thortveitite-type Sc2Ge2O7 (C2/m, monoclinic) was studied in r2SCAN+rVV10, where its ΔEf equals -2.8 eV/atom. Ti4GaN2 (P63/mmc) was studied in r2SCAN, where its ΔEf equals -1.4 eV/atom. intermetallic Sr3Ac2Sn4 (P21/c, monoclinic) was studied in r2SCAN+rVV10, where its ΔEf equals -0.9 eV/atom. SrNi2Ga5 (Immm) was studied in r2SCAN, where its ΔEf equals -0.5 eV/atom. Within r2SCAN+rVV10, intermetallic ThCu4Zn2Al6 (Immm, orthorhombic) is found to have a ΔEf of -0.3 eV/atom. CuGa2AsTe2 (I-4m2) was studied in r2SCAN, where its ΔEf equals -0.4 eV/atom. the potassium silver aluminum oxide KAg7Al8O16 (P-6m2, hexagonal) was studied in HSE06, where its ΔEf equals -2.0 eV/atom. Within r2SCAN, Sr4Al6O12Se (I-43m, cubic) is found to have a ΔEf of -3.3 eV/atom. Within r2SCAN, orthorhombic CaVO3 (Pnma) is found to have a ΔEf of -3.0 eV/atom. the magnesium palladium silicide MgPd4Si2 (P42/mnm, tetragonal) (spin-paired calculation) was studied in r2SCAN, where its ΔEf equals -0.6 eV/atom. the lithium tin phosphide LiSn2P3 (Cmc21, orthorhombic) was studied in r2SCAN, where its ΔEf equals -0.2 eV/atom. HoPd5Si (P4/mmm) was studied in r2SCAN, where its ΔEf equals -0.9 eV/atom. YHfAs2 (R-3m) was studied in r2SCAN, where its ΔEf equals -1.5 eV/atom. Within HSEsol, HfZn8Si7Sb16 (I-4, tetragonal) is found to have a ΔEf of 0.0 eV/atom. Within r2SCAN, Sn2WO5 (P21/c) is found to have a ΔEf of -1.9 eV/atom. intermetallic Sc2WRu3 (Cmmm, orthorhombic) was studied in r2SCAN, where its ΔEf equals -0.5 eV/atom. the strontium calcium oxide SrCa3O4 (Pm-3m, cubic) was studied in r2SCAN+rVV10, where its ΔEf equals -3.2 eV/atom. Within r2SCAN+rVV10, the bismuth indium telluride BiInTe2 (R-3m, rhombohedral) is found to have a ΔEf of -0.3 eV/atom. Within r2SCAN, the lanthanum iridium palladium germanide La2IrPd3Ge4 (P-4m2, tetragonal) is found to have a ΔEf of -0.8 eV/atom. the barium yttrium copper sulfide BaYCuS3 (Cmcm, orthorhombic) was studied in r2SCAN, where its ΔEf equals -2.0 eV/atom. Within HSE06, the barium yttrium oxide Ba3Y2O6 (I4/mmm, tetragonal) is found to have a ΔEf of -3.1 eV/atom. SrAgAsO4 (Cmcm, orthorhombic) was studied in HSE06, where its ΔEf equals -1.7 eV/atom. the hafnium titanium palladium oxide Hf8Ti8Pd48O (P3m1, trigonal) (spin-paired calculation) was studied in r2SCAN, where its ΔEf equals -0.8 eV/atom. Th7Os3 (P63mc) was studied in r2SCAN, where its ΔEf equals -0.3 eV/atom.